NiCo$_7$ [Fm$\bar{3}$m, No. 225] was studied in PET-OMat-S (machine-learned potential), where its mixing enthalpy (reference states: Ni and Co, both in space group Fm$\bar{3}$m) equals -4.691 meV per atom, its Poisson's ratio (Voigt–Reuss–Hill average) equals 0.260, its polycrystalline longitudinal sound velocity equals 5.769 km s⁻¹, its shear sound speed (polycrystalline) equals 3.286 km s⁻¹ and its θ$_D$ from the mean sound velocity equals 491.3 K.

Within PET-OMat-S (machine-learned potential), L10 CoNi [P4/mmm] is found to have a mixing enthalpy (reference states: Ni and Co, both in space group Fm$\bar{3}$m) of -4.133 meV per atom.